SnPbS₂ in R-3m, +1% biaxial strain in the (0001) plane
functional: PBEsol
E(ε) − E(0): 1.183 meV/atom
mean biaxial stress (tension positive): 0.813 GPa